transition-state theory on optB88-vdW//r2SCAN+rVV10 run on clean TiN(100), reaction [C7H8N]* + Ru(EtCp)2 → EtCp* + [C7H8N]Ru(EtCp) (Ru(EtCp)2 = bis(ethylcyclopentadienyl)ruthenium) at a full inhibitor layer of p-toluidine (bound by toluidine → C7H8N* + ½ H2; 5.6 per nm²), less one molecule per cell,, in-plane cell area 1.78 nm², pressure of the gas 10 Pa (remark: not checked against measurements; a surface atom is drawn up, over an unknown barrier; an inhibitor lifts off the surface, over an unknown barrier; from a constrained structure, not a true saddle; its electronic state is in doubt; the final products' energy is unknown; with estimated vibrations) finished: log10 of the net rate per site in s⁻¹ at 150 °C, for this reaction in the absence of competing ones = -73.2, log10 of the net rate per site in s⁻¹ at 250 °C, for this reaction in the absence of competing ones = -59.4, log10 of the net rate per site in s⁻¹ at 350 °C, for this reaction in the absence of competing ones = -50.0
HSE06-D3(BJ)//r2SCAN+rVV10 run on amorphous HfO2 with a surface F density of 6.7 nm⁻², reaction MoO2Cl2 → MoO2Cl* + Cl*, A = 1.19 nm² per cell (remark: r2SCAN+rVV10 missed its lab check on barriers; includes a rearrangement of the surface; one patch of a glass that a learned potential made; the slab has a lower form) finished: barrier height measured from the adsorbed state = 1.62 eV
transition-state theory on optB88-vdW//r2SCAN+rVV10 run on bare W(110), reaction MoCl5 → MoCl5* (between the inhibitors) at a full inhibitor layer of butanethiol (bound by BuSH → C4H9S* + ½ H2; 6.1 per nm²), less one molecule per cell,, 1.48 nm² cell, gas at 10 Pa (remark: not checked against measurements; from a constrained structure, not a true saddle; the inhibitors move aside, over an unknown barrier; the reference layer relaxed to a lower form; the top may be a constrained point on the way into the layer; with estimated vibrations) finished: log10(k_rev/s⁻¹) at 400 °C = -5.2, base-10 logarithm of the reactive sticking coefficient, 400 °C = 0.0
transition-state theory on r2SCAN+rVV10 run on amorphous MoO3, OH coverage 4.1 nm⁻² (native MoOx model), reaction C4H12NOSi* + H2 → C4H13NOSi + H* at a full inhibitor layer of bis(dimethylamino)dimethylsilane (bound by SiMe2(NMe2)2 + H* → SiC4H12N* + C2H7N; 2.0 per nm²), in-plane cell area 1.46 nm², pressure of the gas 10 Pa (remark: this method missed its lab check on layers' densities and losses; one patch of a glass that a learned potential made; with estimated vibrations) finished: lg(A/s⁻¹) for the forward reaction of the adsorbed reactant, T = 250 °C = 12.1, lg(k/s⁻¹) for the reaction starting from the adsorbed state, 250 °C = -6.9
transition-state theory on rev-vdW-DF2//r2SCAN+rVV10 run on bare copper(100), reaction Ru(EtCp)2 → C14H17Ru* + H* (by C-H scission; Ru(EtCp)2 = bis(ethylcyclopentadienyl)ruthenium) at a full inhibitor layer of aniline (bound by aniline → C6H6N* + ½ H2; 3.9 per nm²), in-plane cell area 1.01 nm², pressure of the gas 10 Pa (remark: not checked against measurements; with estimated vibrations) finished: log10(k_rev/s⁻¹) at 250 °C = 9.5, base-10 logarithm of the reactive sticking coefficient, 250 °C = -24.7
r2SCAN+rVV10 run on bare ruthenium(0001), reaction Ru(acac)2(CO)2 → Ru(acac)2(CO)* + CO* (Ru(acac)2(CO)2 = bis(acetylacetonato)dicarbonylruthenium) at a full inhibitor layer of butanethiol (bound by BuSH → C4H9S* + ½ H2; 5.7 per nm²), less one molecule per cell,, A = 1.57 nm² per cell (remark: not checked against measurements; a higher saddle may lie on the way; from a constrained structure, not a true saddle; the inhibitors move aside, over an unknown barrier) finished: ETS relative to the separated reactants = 1.81 eV, barrier height measured from the adsorbed state = 2.58 eV, transition-state energy difference between the inhibited and uninhibited surfaces (inhibited − uninhibited, each at its best site) = 5.63 eV
transition-state theory on r2SCAN+rVV10 run on amorphous Si3N4 with surface densities of 4.3 NH2 and 4.3 NH per nm², reaction C4H11O3Si* + H2 → Si(nBu)(OH)3 + H* at a full inhibitor layer of butyltrihydroxysilane (bound by Si(nBu)(OH)3 + NH2* → SiC4H11O3* + NH3; 3.4 per nm²), in-plane cell area 1.16 nm², pressure of the gas 10 Pa (remark: this method missed its lab check on layers' densities and losses; its edge-sharing tetrahedra may be unusually reactive; one patch of a glass that a learned potential made; the slab has a lower form) finished: log10 of the first-order rate constant for desorption of the gaseous product in s⁻¹ at 250 °C = 9.5, base-10 logarithm of the reactive sticking coefficient, 250 °C = -30.4
transition-state theory on rev-vdW-DF2//r2SCAN+rVV10 run on bare platinum(111), reaction [C4H9S]* + MoCl5 → Cl* + [C4H9S]MoCl4 at a full inhibitor layer of butanethiol (bound by BuSH → C4H9S* + ½ H2; 5.4 per nm²), in-plane cell area 1.67 nm², pressure of the gas 10 Pa (remark: not checked against measurements; a lower path may exist; each molecule is taken to wait as the bound ion; from a constrained structure, not a true saddle; the top may be a constrained point on the way into the layer; with estimated vibrations) finished: base-10 logarithm of the reactive sticking coefficient, 400 °C = -15.3
optB88-vdW//r2SCAN+rVV10 run on methylated amorphous SiO2 (a model of SiOCH), with 2.8 Si-CH3 and 1.4 OH per nm², carrying the product of O-H* + CoCp2 → O-Co(C5H5)* + CpH, reaction Co(C5H5)* + H2 → CoH(C5H5)* + H* (with that H on an atom that held the fragment), A = 1.45 nm² per cell (remark: not checked against measurements; a spin crossing wasn't calculated; one patch of a glass that a learned potential made; the precursor's own reaction is doubtful; the slab may have a lower form) finished: barrier height measured from the adsorbed state = 0.85 eV, ETS relative to the separated reactants = 0.21 eV
ωB97M-V//r2SCAN+rVV10 run on hydroxylated rutile-type SnO2(110) with 4.7 μ1-OH and 4.7 μ2-OH per nm², reaction O-H* + MoO2Cl2 → O-MoO2Cl* + HCl, A = 1.29 nm² per cell (remark: not checked against measurements; sensitive to the slab's thickness) finished: reaction energy from the separated reactants to the adsorbed products = -0.64 eV, reaction energy from the separated reactants to the separated products = -0.42 eV, E_des of the gaseous product = 0.22 eV
rev-vdW-DF2//r2SCAN+rVV10 run on bare TiSi2(001) in the C54 phase, reaction Ru(PhEt)(Et-chd) → C16H21Ru* + H* (by C-H scission, with further changes of bonds; Ru(PhEt)(Et-chd) = (1-ethyl-1,4-cyclohexadiene)(ethylbenzene)ruthenium), A = 1.57 nm² per cell (remark: r2SCAN+rVV10 missed its lab check on barriers; a lower path may exist; crowded by its periodic images; other bonds change too; the adsorbed molecule has a nearly broken bond; the slab has a lower form) finished: barrier height measured from the adsorbed state = 0.67 eV
optB88-vdW//r2SCAN+rVV10 run on bare Ir(111), MoO2Cl2 adsorbed on a full inhibitor layer of butanethiol (bound by BuSH → C4H9S* + ½ H2; 5.7 per nm²), less one molecule per cell,, 1.59 nm² cell (remark: not checked against measurements; the adsorbed precursor is ionized, so this holds only at about one per cell) finished: molecular E_ads, negative for exothermic adsorption = -1.11 eV
r2SCAN+rVV10 run on model of the native oxide film on cobalt, wurtzite CoO(0001) with bridging OH at a surface density of 5.7 nm⁻², reaction O-H* + Ru(tmm)(CO)3 → O-Ru(CO)3(tmm·H)* (Ru(tmm)(CO)3 = tricarbonyl(trimethylenemethane)ruthenium) at a full inhibitor layer of 3-hexyne (bound by hexyne + H* → C6H11*; 2.8 per nm²), less one molecule per cell,, A = 1.40 nm² per cell (remark: not checked against measurements) finished: ETS relative to the separated reactants = 0.61 eV, barrier height measured from the adsorbed state = 1.31 eV, transition-state energy difference between the inhibited and uninhibited surfaces (inhibited − uninhibited, each at its best site) = 0.41 eV, reaction energy from the separated reactants to the adsorbed products = 0.11 eV